First-principles data

[r²SCAN+SOC] orthorhombic TaSi3C4 (Amm2, No. 38), neutral Li interstitial, supercell size: 32 atoms, reference: pure elements (remark: doubtful: it includes the strain energy of another functional's geometry): E_f = 1.11 eV
[PET-MAD-S 1.6 (machine-learned potential)] Mg3Pb4S7 (R-3m), neutral S vacancy (site 4 of 4), 42-atom cell, from the pure elements: E_f = 3.62 eV
[PBEsol] tetragonal Ag3GaTe4 (I-42m, No. 121), neutral Te monovacancy, supercell size: 32 atoms, reference: pure elements: E_f = 1.22 eV
[MS2] AlBP2 (Pmn21), neutral Al interstitial, 32-atom cell, from the pure elements (remark: doubtful: it includes the strain energy of another functional's geometry): E_f = 1.89 eV
[vdW-DF-cx] CaIr2SiGe (I4mm), neutral Ir vacancy, 25-atom cell, from the pure elements (remark: doubtful: it includes the strain energy of another functional's geometry): E_f = 1.86 eV
[MACE-MPA-0 (machine-learned potential)] ZrMo2Se4Te2, neutral Mo monovacancy (next to 5 Se and 1 Te) in a sheet, supercell size: 27 atoms, reference: pure elements: E_f = 2.92 eV
[PBEsol] monoclinic Mg3Zn8Ga (Cm, No. 8), neutral Mg monovacancy (next to 1 Ga, 3 Mg and 12 Zn), supercell size: 36 atoms, reference: pure elements: E_f = 1.10 eV
[PBEsol] cubic Au3In4 (I-43d, No. 220), neutral In-on-Au antisite defect, supercell of 28 atoms, under gold-rich conditions: E_f = 1.05 eV
[SCAN+rVV10] triclinic US2O9 (P-1, No. 2), neutral O monovacancy (site 4 of 9), supercell size: 24 atoms, reference: pure elements (remark: doubtful: it includes the strain energy of another functional's geometry): E_f = 2.59 eV
[rVV10] monoclinic NbCr2Se6 (C2/m, No. 12), neutral B interstitial, supercell size: 27 atoms, reference: pure elements: E_f = 1.37 eV
[MACE-MPA-0 (machine-learned potential)] Pd5BiSe (P4/mmm), neutral Bi vacancy, 28-atom cell, from the pure elements: E_f = 1.97 eV
[AM05] orthorhombic BaCaZnTe3 (Cmcm, No. 63), neutral Te monovacancy (5-fold site), supercell size: 36 atoms, reference: pure elements (remark: doubtful: it includes the strain energy of another functional's geometry): E_f = 2.45 eV
[BEEF-vdW] Ti4CoPt3Si4 (Pm), neutral Ti-on-Pt antisite (site 3 of 3), 24-atom cell, from the pure elements (remark: doubtful: it includes the strain energy of another functional's geometry): E_f = 1.30 eV
[r2SCAN] monoclinic Mg2HgZn2Se5 (Cm, No. 8), neutral Se monovacancy (next to 3 Hg and 1 Mg), supercell size: 30 atoms, reference: pure elements: E_f = 1.79 eV
[PET-OMat-S (machine-learned potential)] monoclinic In2GaSb3 (Cm, No. 8), neutral Ga monovacancy, supercell size: 30 atoms, reference: pure elements: E_f = 1.91 eV
[r²SCAN+SOC] tetragonal InGaAs2 (P-4m2, No. 115), neutral Ga monovacancy, supercell size: 32 atoms, reference: pure elements: E_f = 3.60 eV
[LDA] tetragonal Nb4NiP (P4/mcc, No. 124), neutral O interstitial, supercell size: 24 atoms, reference: pure elements (remark: doubtful: it includes the strain energy of another functional's geometry): E_f = -3.23 eV
[TM] cubic RhCu7 (Fm-3m, No. 225), neutral Cu-on-Rh antisite defect, supercell of 32 atoms, under rhodium-rich conditions (remark: doubtful: it includes the strain energy of another functional's geometry): E_f = -0.05 eV
[r2SCAN] tetragonal Fe3Co4Pt (I4/mmm, No. 139), neutral Co monovacancy, supercell size: 32 atoms, reference: pure elements: E_f = 1.63 eV
[HSE06] orthorhombic HfSnGe2O8 (Imm2, No. 44), neutral H interstitial, supercell size: 36 atoms, reference: pure elements (remark: doubtful: it includes the strain energy of another functional's geometry): E_f = 1.56 eV
[PET-OMat-S (machine-learned potential)] rhombohedral Co3Sn4 (R-3m, No. 166), neutral Co monovacancy (next to 1 Co and 7 Sn), supercell of 28 atoms, under tin-rich conditions: E_f = 0.46 eV
[HSE06] monoclinic SnGe4O9 (C2, No. 5), neutral native Sn interstitial, supercell size: 28 atoms, reference: pure elements (remark: doubtful: it includes the strain energy of another functional's geometry): E_f = 1.56 eV
[PBEsol] rhombohedral Na2ScAgCl6 (R3, No. 146), neutral Cl monovacancy (site 1 of 2), supercell size: 30 atoms, reference: pure elements: E_f = 4.06 eV
[r²SCAN+rVV10] tetragonal Hf2Ni9Sn (P4/mmm, No. 123), neutral Ni monovacancy (site 3 of 4), supercell size: 48 atoms, reference: pure elements: E_f = 1.93 eV
[rVV10] trigonal Hf2Zr2TaS10 (P-3m1, No. 164), neutral H interstitial, supercell size: 45 atoms, reference: pure elements: E_f = 0.86 eV
[HSE06] monoclinic Zr3NbCo8 (Cm, No. 8), neutral Zr monovacancy (next to 12 Co and 4 Zr), supercell size: 36 atoms, reference: pure elements (remark: doubtful: it includes the strain energy of another functional's geometry): E_f = 1.06 eV
[PET-OMat-S (machine-learned potential)] monoclinic Pt4S5Te3 (Pm, No. 6), neutral Pt monovacancy (site 1 of 4), supercell size: 24 atoms, reference: pure elements (remark: doubtful: it includes the strain energy of another functional's geometry): E_f = 2.49 eV
[LDA] tetragonal SrLaRu2Ge2 (P4mm, No. 99), neutral Ru monovacancy, supercell size: 24 atoms, reference: pure elements (remark: doubtful: it includes the strain energy of another functional's geometry): E_f = 1.25 eV
[MACE-MPA-0 (machine-learned potential)] rhombohedral BaRhPd2Ga4 (R-3m, No. 166), neutral native Ba interstitial, supercell size: 32 atoms, reference: pure elements: E_f = 3.42 eV
[optB86b-vdW] trigonal Sn7Ge4Si (P3m1, No. 156), neutral Ge monovacancy (site 3 of 4), supercell size: 36 atoms, reference: pure elements (remark: doubtful: it includes the strain energy of another functional's geometry): E_f = 1.22 eV
[r²SCAN-L] tetragonal Ta4CoSi (P4/mcc, No. 124), neutral He interstitial, supercell size: 24 atoms, reference: pure elements (remark: doubtful: it includes the strain energy of another functional's geometry): E_f = 3.89 eV
[r2SCAN] cubic UO2 (Fm-3m, No. 225), neutral native O interstitial, supercell of 24 atoms, under oxygen-rich conditions (remark: doubtful: the cell isn't fully relaxed): E_f = -4.00 eV